formula  symmetry  system  method  remark  result  experimental value
hexagonal Sc4SnBiN2  P-6m2  (11-20)-oriented surface, 8.3 Å thick film  r2SCAN+D3(BJ)  -  surface energy σ 1.53 J/m2  -
Y3MnAlS7  P63  As substituting for S (site 3 of 3), 1 in 14  r2SCAN+rVV10  not the ground state  total spin moment ms of the cell 9 Bohr magnetons; maximum atom-resolved spin moment 4.154 Bohr magnetons  -
tetragonal Ir8Ni  I4/mmm  -  LDA (VWN)  -  DOS within ~0.2 eV of EF 1.112 states/eV per atom  -
monoclinic Pb3Sn2S5  C2/m  (010)-oriented surface, 8.2 Å thick film  PBEsol  -  surface energy σ 0.31 J/m2  -
AuIn8Bi2  C2/m  -  PBEsol  without LO-TO splitting  top zone-centre optical mode 147 cm⁻¹  -
tetragonal LiCuGa2Se4  I-42m  -  PBEsol  -  enthalpy of formation -0.65 eV atom⁻¹  -
hexagonal nickel carbide (Ni3C)  P6322  (11-20)-oriented surface, 11.3 Å thick film  r2SCAN+rVV10  -  computed VBM–CBM gap 0.00 eV  -
tetragonal HfAlC2  P4/mmm  neutral C monovacancy (V_C) (next to 4 Al and 2 Hf), 32-atom supercell, elemental reference states  r2SCAN+SOC  -  ΔEf -3.18 eV  -
cubic Ti2Ni  Fd-3m  Ag dopant on a Ni site (Ag_Ni), 1 of 8 replaced  PBEsol  -  substitution energy 1.41 eV  -
orthorhombic ScUCu4Si4  Imma  -  PBEsol  -  net magnetic moment μ 0.19 Bohr magnetons per atom  -
MgZnO2  I41/amd  -  PBEsol  -  mean atomic volume 9.5 Å³ per atom  -
orthorhombic calcium orthostannate (Ca2SnO4)  Pbam  Ta dopant on a Sn site (Ta_Sn), 1 of 4 replaced  LAK  -  computed widest band gap in the vicinity of the Fermi level 3.353 eV; computed HOMO-LUMO energy gap ΔEHL 0.000 eV  undoped Ca2SnO4 (Pbam): band gap = 5.05 eV